1. (11-21)-oriented HfCoGa surface in P-62m, No. 189: DFT (r2SCAN) meta-GGA (r2SCAN) adsorption energy for *O -2.393 eV
2. Bi2CoTcO6 in C2/c: r2SCAN+U D_calc 8.72 g/cm3, decomposition energy ΔE_d (compound minus competing phases) 19 meV/atom
3. ScAl3N4 in Amm2: DFT (r2SCAN) flatness of the Wulff construction 1.01, sphericity (Wulff construction) 0.90
4. Mn5Ir in Cmmm, No. 65: DFT (r2SCAN) (remark: the magnetic order is undecided) maximum local magnetic moment 3.82 μ_B, spontaneous magnetization 0.42 T, absolute spin polarisation at the Fermi level 15 %, energy by which FM order is favored over the best competing order -296 meV per magnetic atom
5. Ni5Ir in C2/m: DFT (r2SCAN) bulk modulus B 236 GPa
6. (100)-oriented Sr2FeSbO6 surface in C2/m, No. 12: r2SCAN+rVV10 (remark: from the mean of two faces 2.2 eV apart; about 1.6 eV more on a face of like energy) electron affinity (semilocal DFT) 2.96 eV, ionization potential (semilocal DFT) 4.53 eV
7. RbLi2AsSe4 in I-42m, No. 121: DD-r2SCANH with spin-orbit coupling DD-r2SCANH minimum direct gap minus fundamental gap 0.00 eV
8. LaMn3Rh4O12 in R-3, No. 148: hybrid DFT (HSE06) V/N 10 A^3/atom
9. Co3Ru4 in R-3m, (02-21) surface: DFT (r2SCAN) specific surface energy 2.5 J m⁻²
10. NaLa2RuO6 in P21/c: hybrid DFT (HSE06) computed electronic band gap 2.7 eV
11. Sc2MoO6 in P321, No. 150: r2SCAN+U, without spin-orbit coupling, over all directions average electron effective mass 2.09 m_e
12. (010)-oriented CrB-type YGe surface: BEEF-vdW, on RPBE's structures energy of adsorption E_ad of oxygen at the BEEF-vdW level -1.69 eV
13. Al31SbN32 in P-43m, No. 215: DFT (r2SCAN) V/N 11 A^3/atom
14. La5Si3 in C2/m, (101) surface: DFT (r2SCAN) specific surface energy 0.8 J m⁻²
15. (10-12)-oriented Sn3Te2Se surface in P-3m1, No. 164: r2SCAN+rVV10 ionisation energy 4.2 eV
16. Ag16Zn8Si8Se31S in P1, No. 1: r2SCANh D_calc 5.36 g/cm3, decomposition energy ΔE_d (compound minus competing phases) 3 meV/atom
17. (010)-oriented AgInTeSe surface in Cc, No. 9: r2SCAN+rVV10 ionisation energy 5.6 eV
18. (101)-oriented In16SnGe7Te32 surface in I-4, No. 82: DFT (r2SCAN) specific surface energy 0.2 J m⁻²
19. CdSb2 in P-3m1, No. 164: r2SCAN+rVV10 shear elastic modulus 21 GPa, Young's modulus 55 GPa
20. (112)-oriented La3Tb surface in I4/mmm, No. 139: DFT (r2SCAN) E_vac − E_F 3.2 eV
21. TiTe5 in Cmcm: r2SCAN+D4 shear elastic modulus 11 GPa, Young's modulus 28 GPa
22. Cu5Al in C2/m, No. 12: DFT (r2SCAN) V/N 12 A^3/atom
23. Zr6CO2 in P-31m, (0001) surface: DFT (r2SCAN) E_vac − E_F 3.8 eV
24. Sc15In16VS48 in P1, No. 1: DFT (LDA) shear elastic modulus 18 GPa, Young's modulus 46 GPa